DFT results

| crystal | space group | functional | calculated band-gap energy [eV] |
|---|---|---|---|
| GaO3Sc | Cm, monoclinic | PBE | 3.04 |